Computed values

Compound & Symmetry & Case & Method & Remark & Result \\
\hline
Cd$_{2}$Mn$_{3}$O$_{8}$ & C2/m & $\mathrm{S_{O}}$ (site 1 of 3), 1 in 16 & PBEsol+DMFT & not the ground state & largest lasting moment of a d shell in the paramagnet 3.015 μB; largest instantaneous moment of a d shell 3.221 μB \\
copper stannate & R$\bar{3}$ & - & PBEsol+DMFT & - & largest lasting moment of a d shell in the paramagnet 0.932 μB; largest instantaneous moment of a d shell 0.970 μB \\
AgAlS2 & P3m1 & Cr substituting for Ag, 1 in 9 & PBEsol+DMFT & - & largest lasting moment of a d shell in the paramagnet 4.724 μB; largest instantaneous moment of a d shell 4.755 μB \\
La$_{5}$CoSn & P4/mmm & neutral $\mathrm{Co_{Sn}}$, 28-atom cell & PBEsol+DMFT & - & largest lasting moment of a d shell in the paramagnet 1.181 μB; largest instantaneous moment of a d shell 1.771 μB \\
CuPtF$_{6}$ & P$\bar{3}$1c & neutral $\mathrm{Cu_{i}}$, 48-atom cell & PBEsol+DMFT & - & largest lasting moment of a d shell in the paramagnet 0.946 μB; largest instantaneous moment of a d shell 0.989 μB \\
VRhSb & F$\bar{4}$3m & - & PBEsol+DMFT & - & largest lasting moment of a d shell in the paramagnet 1.161 μB; largest instantaneous moment of a d shell 2.200 μB; mass enhancement of the quasiparticles 2.073 \\
MgSc$_{2}$Co(110) surface & P4/mmm & 4.4 Å film & PBEsol+DMFT & - & largest lasting moment of a d shell in the paramagnet 0.088 μB; largest instantaneous moment of a d shell 1.409 μB; mass enhancement of the quasiparticles 1.049 \\
VIrAl$_{2}$(110) surface & Fm$\bar{3}$m & 8.5 Å film & PBEsol+DMFT & - & largest lasting moment of a d shell in the paramagnet 2.960 μB; largest instantaneous moment of a d shell 3.244 μB \\
Heusler FeCo2Ge & Fm-3m & Zr substituting for Fe, 1 in 8 & PBEsol+DMFT & - & largest lasting moment of a d shell in the paramagnet 2.570 μB; largest instantaneous moment of a d shell 2.758 μB \\
Cr$_{2}$Pd$_{4}$AgAu & I4/mmm & - & PBEsol+DMFT & - & largest lasting moment of a d shell in the paramagnet 4.346 μB; largest instantaneous moment of a d shell 4.432 μB \\
Ta$_{3}$Cr(110) surface & P4/mmm & 4.5 Å film & PBEsol+DMFT & - & largest lasting moment of a d shell in the paramagnet 0.589 μB; largest instantaneous moment of a d shell 2.084 μB; mass enhancement of the quasiparticles 1.184 \\
WMoS4 & Cm & - & PBEsol+DMFT & - & largest lasting moment of a d shell in the paramagnet 0.000 μB; largest instantaneous moment of a d shell 1.720 μB \\
GdNiO3 & Pnma & (100) surface, 5.5 Å film & PBEsol+DMFT & - & largest lasting moment of a d shell in the paramagnet 0.965 μB; largest instantaneous moment of a d shell 1.351 μB \\
Mo$_{2}$VSe$_{6}$ & Cm & - & PBEsol+DMFT & - & largest lasting moment of a d shell in the paramagnet 0.431 μB; largest instantaneous moment of a d shell 1.867 μB; mass enhancement of the quasiparticles 1.335 \\
ScTiAl$_{6}$ & P4/mmm & $\mathrm{Si_{Al}}$ (next to 8 Al, 2 Sc and 2 Ti), 1 in 24 & PBEsol+DMFT & - & largest lasting moment of a d shell in the paramagnet 0.154 μB; largest instantaneous moment of a d shell 1.657 μB \\
Fe$_{5}$GaAl$_{2}$ & I4/mmm & neutral $\mathrm{Al_{Ga}}$, 32-atom cell & PBEsol+DMFT & - & largest lasting moment of a d shell in the paramagnet 2.165 μB; largest instantaneous moment of a d shell 2.504 μB \\
cinnabar-type mercury selenide & - & $\mathrm{Ni_{Hg}}$, 1 in 12 & PBEsol+DMFT & - & largest lasting moment of a d shell in the paramagnet 1.783 μB; largest instantaneous moment of a d shell 1.866 μB \\
1T-titanium disulfide & P$\bar{3}$m1 & $\mathrm{Ni_{Ti}}$, 1 in 9 & PBEsol+DMFT & - & largest lasting moment of a d shell in the paramagnet 0.099 μB; largest instantaneous moment of a d shell 1.407 μB \\
PdFeOTe & P4/nmm & (101) surface, 3.5 Å film & PBEsol+DMFT & doubtful: the cells may differ in a second way, such as a distortion that only some of them made, so their differences needn't come from the stated change & largest lasting moment of a d shell in the paramagnet 3.402 μB; largest instantaneous moment of a d shell 3.498 μB \\
TlCuMnSe$_{2}$ & I$\bar{4}$m2 & $\mathrm{In_{Mn}}$, 1 in 5 & PBEsol+DMFT & not the ground state & largest lasting moment of a d shell in the paramagnet 4.687 μB; largest instantaneous moment of a d shell 4.722 μB \\
W$_{2}$STe$_{3}$ & P$\bar{3}$m1 & $\mathrm{Nb_{W}}$ (next to 6 Te), 8.33% Nb & PBEsol+DMFT & - & largest lasting moment of a d shell in the paramagnet 0.116 μB; largest instantaneous moment of a d shell 1.736 μB \\
MnP-type palladium monogermanide & Pnma & - & PBEsol+DMFT & - & largest lasting moment of a d shell in the paramagnet 0.018 μB; largest instantaneous moment of a d shell 0.779 μB; mass enhancement of the quasiparticles 1.015 \\
Mn$_{5}$B$_{3}$ & Fmmm & neutral $\mathrm{v_{B}}$ (10-fold site), 32-atom cell & PBEsol+DMFT & - & largest lasting moment of a d shell in the paramagnet 1.344 μB; largest instantaneous moment of a d shell 2.364 μB \\
RuPt & P$\bar{6}$m2 & - & PBEsol+DMFT & - & largest lasting moment of a d shell in the paramagnet 0.261 μB; largest instantaneous moment of a d shell 1.632 μB; mass enhancement of the quasiparticles 1.188 \\
Sc$_{4}$Ir$_{2}$Rh(0001) surface & R$\bar{3}$m & 14.6 Å film & PBEsol+DMFT & - & largest lasting moment of a d shell in the paramagnet 0.000 μB; largest instantaneous moment of a d shell 1.177 μB; mass enhancement of the quasiparticles 1.004 \\
MgMnIn$_{4}$Se$_{3}$S$_{5}$ & Cm & - & PBEsol+DMFT & - & largest lasting moment of a d shell in the paramagnet 4.493 μB; largest instantaneous moment of a d shell 4.537 μB \\
MgTi & P4/nmm & - & PBEsol+DMFT & - & largest lasting moment of a d shell in the paramagnet 0.148 μB; largest instantaneous moment of a d shell 1.716 μB; mass enhancement of the quasiparticles 1.211 \\
CrNbCN(11$\bar{2}$0) surface & R3m & 6.1 Å film & PBEsol+DMFT & - & largest lasting moment of a d shell in the paramagnet 0.807 μB; largest instantaneous moment of a d shell 2.081 μB; mass enhancement of the quasiparticles 1.549 \\
RuCo$_{2}$Cu & P4/mmm & neutral $\mathrm{Ru_{Cu}}$, 32-atom cell & PBEsol+DMFT & - & largest lasting moment of a d shell in the paramagnet 0.745 μB; largest instantaneous moment of a d shell 1.625 μB \\
SrCuO4 & P-1 & - & PBEsol+DMFT & - & largest lasting moment of a d shell in the paramagnet 0.000 μB; largest instantaneous moment of a d shell 0.823 μB \\
Ru5Co2 & R-3m & - & PBEsol+DMFT & - & largest lasting moment of a d shell in the paramagnet 0.761 μB; largest instantaneous moment of a d shell 1.656 μB \\
ZrCoGe(010) surface & Pnma & 7.8 Å film & PBEsol+DMFT & - & largest lasting moment of a d shell in the paramagnet 0.326 μB; largest instantaneous moment of a d shell 1.472 μB; mass enhancement of the quasiparticles 1.272 \\